GaInPAs in P3m1, (11-20) surface, film 8.1 angstroms in thickness by r²SCAN -> calculated energy band gap 1.73 eV
Ga2Ta3, (100) film, thickness ≈ 10 Å by GGA-PBEsol -> lattice constant a 3.480 Å, cell length b 6.856 Å, mean nearest-neighbour distance 2.597 Å, thickness t measured between outermost atomic centres 9.114 Å
InGa4As5 in I-4, (100) surface, 9.1 Å film by LDA -> conduction band minimum below the vacuum level 4.24 eV
layered perovskite MgRb2F4, Au_Mg center, substituted fraction x = 1/5 by HSE06@PBE -> calculated maximum gap around the Fermi energy 2.564 eV, calculated energy gap between occupied and unoccupied states 2.464 eV, total magnetization of the cell 1 μ_B, maximum spin magnetic moment on a single atom 0.620 μ_B
2H-SiC, N_C center, substituted fraction x = 1/18 by GGA-PBE -> calculated maximum gap around the Fermi energy 2.460 eV, calculated energy gap between occupied and unoccupied states 0.000 eV [experimental value: undoped SiC (2H, P63mc): band gap 3.2 eV]
Al4GaSb5 in Imm2, (010) surface, film 10.9 angstroms in thickness by GGA-PBEsol -> ionization energy 4.77 eV
InAs in P3m1, N_As center, substituted fraction x = 1/18 by GGA-PBEsol -> calculated energy gap between occupied and unoccupied states 0.000 eV
ZnCdS2 in R3m, (11-20) surface, film 3.9 angstroms in thickness by GGA-PBEsol -> conduction band minimum below the vacuum level 3.67 eV
KAsF6 in R-3, (11-20) surface, film 3.7 angstroms in thickness by PET-MAD-S 1.6+D3(BJ) (machine-learned potential) -> surface energy per unit area 0.21 J m-2
HfScSi in P63/mmc, (11-20) surface, film 9.3 angstroms in thickness by optB88-vdW -> work function Φ 2.87 eV
vacancy-ordered double perovskite Cs2PtBr6 in Fm-3m, (110) surface, 11.3 Å film by BLYP (remark: doubtful: it includes the strain energy of another functional's geometry) -> surface energy per unit area 0.04 J m-2
AlGa2NAs2 in I-4m2, (100) surface, film 7.5 angstroms in thickness by LDA -> work function Φ 4.91 eV